Computed values

beta-Si3N4 in P63/m, Ge on Si's site next to a vacancy of N, on the N site with 3 Si neighbours at a mean 1.73 Å, net spin 0 μB at charge +3 and 1 μB at charge +2 by r²SCAN (remark: one charge is never the lowest (negative U); one vibration describes it poorly; one charge would lose its carrier to a band; such values missed their lab check) => effective mode energy in charge state +3, one-dimensional +3/+2 configuration coordinate 16 meV, Huang–Rhys factor S for relaxation in charge state +2 from the geometry of charge state +3 88, effective mode energy in charge state +2, one-dimensional +3/+2 configuration coordinate 24 meV, luminescence band width at 0 K for capture of an electron by the defect with charge +3 0.51 eV
monoclinic HfO2 in P21/c, interstitial F, net spin 2 μB at charge +1 and 1 μB at charge 0, in a metastable form at charge +1 by HISS (remark: the same atoms are lower as another defect; such values missed their lab check) => effective mode energy in charge state +1, one-dimensional +1/0 configuration coordinate 26 meV, Franck–Condon energy E_FC in final charge state 0, from the ground-state geometry of initial charge state +1 1.43 eV, Huang–Rhys factor S for relaxation in charge state 0 from the geometry of charge state +1 45, effective mode energy in charge state 0, one-dimensional +1/0 configuration coordinate 28 meV, luminescence band width at 0 K for capture of an electron by the defect with charge +1 0.54 eV
InGaZnO4 in P2/m, no. 10, indium–oxygen divacancy, with its cations ordered, on the In site with 6 O neighbours at a mean 2.19 Å and the O site with 3 In + 1 Zn neighbours at a mean 2.12 Å, net spin 1 μB at charge 0 and 0 μB at charge -1 by HSE06 (remark: such values missed their lab check) => effective mode energy in charge state 0, one-dimensional 0/-1 configuration coordinate 27 meV, Franck–Condon energy E_FC in final charge state -1, from the ground-state geometry of initial charge state 0 1.22 eV, Huang–Rhys factor S for relaxation in charge state -1 from the geometry of charge state 0 33, effective mode energy in charge state -1, one-dimensional 0/-1 configuration coordinate 32 meV, luminescence band width at 0 K for capture of an electron by the defect with charge 0 0.51 eV
wurtzite GaN, B substitutional on Ga, net spin 1 μB at charge +1 and 0 μB at charge 0 by HSE06 (remark: such values missed their lab check) => effective mode energy in charge state +1, one-dimensional +1/0 configuration coordinate 36 meV, Franck–Condon energy E_FC in final charge state 0, from the ground-state geometry of initial charge state +1 1.37 eV, Huang–Rhys factor S for relaxation in charge state 0 from the geometry of charge state +1 23, effective mode energy in charge state 0, one-dimensional +1/0 configuration coordinate 56 meV, luminescence band width at 0 K for capture of an electron by the defect with charge +1 0.38 eV
alpha-quartz SiO2, complex formed by a Mg substitutional on Si and interstitial H, net spin 0 μB at charge +1 and 1 μB at charge 0, in a metastable form at charge +1 by r²SCAN (remark: it has rearranged away from the named sites; one vibration describes it poorly; such values missed their lab check) => effective mode energy in charge state +1, one-dimensional +1/0 configuration coordinate 43 meV, Huang–Rhys factor S for relaxation in charge state 0 from the geometry of charge state +1 170, effective mode energy in charge state 0, one-dimensional +1/0 configuration coordinate 28 meV, luminescence band width at 0 K for capture of an electron by the defect with charge +1 0.90 eV